{"formula": "AlAs", "case": "C atom occupying an Al lattice site, charge state q = 0, spin S = 1/2", "xc": "DFT-PBEsol", "remark": "from a small supercell, whose images affect the defect strongly", "C-As bond length (4 nearest As atoms) [angstrom]": 2.14, "radial force constant kr between C and each of its 4 nearest As neighbours [eV/Å²]": 3.3}